OH-terminated amorphous SiO₂ (4.1 OH nm⁻²), reaction Mo(cht)(CO)3 → Mo(cht)(CO)2* + CO (Mo(cht)(CO)3 = tricarbonyl(cycloheptatriene)molybdenum) at a full inhibitor layer of butylphosphonic acid (bound by BuPO3H2 + OH* → PC4H10O3* + H2O; 3.4 per nm²), 1.45 nm² cell, gas at 10 Pa by transition-state theory on rev-vdW-DF2//r2SCAN+rVV10 (remark: not checked against measurements; from a constrained structure, not a true saddle; one patch of a glass that a learned potential made; the final products' energy is unknown; the slab has a lower form; with estimated vibrations) -> log10 of the net turnover frequency in s⁻¹ at 150 °C, neglecting competing reactions -43.7, log10 of the net turnover frequency in s⁻¹ at 250 °C, neglecting competing reactions -35.6, log10 of the net turnover frequency in s⁻¹ at 350 °C, neglecting competing reactions -30.1